[r²SCAN+rVV10] trigonal CaMg2Bi2(0001)/hexagonal tungsten disulfide (0001) junction: work of separation per unit area = 0.391 J/m², shortest interfacial contact distance = 2.79 Å, interfacial dipole = -0.324 eV
[r²SCAN+rVV10] Fm-3m Al(100) on P42/n Zr3Si(100): work of separation per unit area = 3.23 J/m², shortest interfacial contact distance = 2.57 Å, work function difference (Al minus Zr3Si) = 0.664 eV
[r²SCAN+rVV10] hexagonal cadmium(10-10)/hexagonal YCuO2(11-20) junction (remark: this method failed a lab check: work of separation): work of separation per unit area = 0.864 J/m²
[r²SCAN+rVV10] fcc nickel(110)/tetragonal Mo5Ge3(110) junction: work of separation per unit area = 4.74 J/m², shortest interfacial contact distance = 2.24 Å, work function difference (Ni minus Mo5Ge3) = -0.201 eV